Sb2S3 (P21/m), sheet, 1 layer
functional: DFT (LDA)
ionization potential: 5.21 eV